We ran r²SCAN+rVV10 on Rb4La3NpSe8 in R-3m and found that its m(Np) is 3.74 μB.

When Ba2Ti2F11 in P3221 is calculated with r²SCAN+U, the m(Ti) is 0.37 μB.

When Ni2Pt in Immm is calculated with DFT-r2SCAN, the m(Ni) is 0.90 μB and the m(Pt) is 0.38 μB.

When Ca4LaZn5 in P4/mmm is calculated with DFT-r2SCAN, the m(La) is 0.11 μB.

We ran r²SCAN+U on NiAu2ScO6 in C2/c and found that its m(Ni) is 1.55 μB and its m(Au) is -0.08 μB.

When Ti12AuIn3 in P4/mmm is calculated with DFT-r2SCAN, the m(Au) is 0.08 μB.

When K2CuHgF6 in I4/m is calculated with DFT-r2SCAN, the m(Cu) is 0.76 μB.

We ran r²SCAN+U on Y5W2O12 in C2/m and found that its m(W) is 0.18 μB.

We ran r²SCAN+U+rVV10 on V3SI3Br4 in Cm and found that its m(S) is -0.08 μB.

When Li3CaFeN3 in R-3 is calculated with DFT-r2SCAN, the m(Ca) is 0.04 μB, the m(Fe) is 2.16 μB and the m(N) is 0.09 μB.

When Cu(SO2)2(PF6)2 in Fdd2 is calculated with DFT-r2SCAN, the m(Cu) is 0.75 μB.

When Cs2KMoF6 in Fm-3m is calculated with r²SCAN+U, the m(Mo) is 1.74 μB and the m(F) is 0.03 μB.

When La6PdAg2 in Amm2 is calculated with DFT-r2SCAN, the m(Ag) is 0.04 μB.

When Eu2ZnNiO6 in P21/c is calculated with r²SCAN+U, the m(Eu) is 5.99 μB and the m(Ni) is 0.11 μB.

When Na3Np2VN6 in C2/m is calculated with DFT-r2SCAN, the m(Np) is 1.46 μB and the m(V) is 1.18 μB.

We ran r²SCAN+U on Mn3Fe(PO4)4 in Pm and found that its m(Fe) is 3.97 μB.

When La3Ga4AmO12 in Pm is calculated with DFT-r2SCAN, the m(Am) is 5.47 μB.

When Eu2BN2I in R-3m is calculated with DFT-r2SCAN, the m(Eu) is 6.70 μB and the m(N) is -0.03 μB.

We ran DFT-r2SCAN on ScHf2Zn in I4/mmm and found that its m(Sc) is 0.04 μB.

When C10H20Cl2CuN4O10 in P-1 is calculated with r²SCAN+rVV10, the m(Cu) is 0.68 μB.

When Cu2NiIrO6 in R3 is calculated with r²SCAN+U, the m(Ni) is 1.62 μB and the m(Ir) is -0.54 μB.

We ran DFT-r2SCAN on RbNpWO6 in Imma and found that its m(Np) is 1.77 μB and its m(W) is 0.03 μB.

We ran DFT-r2SCAN on AmSb3O9 in Cmcm and found that its m(Am) is 5.51 μB.

When C2H9Cl2NNiO4 in P21 is calculated with r²SCAN+U+rVV10, the m(Ni) is 1.71 μB.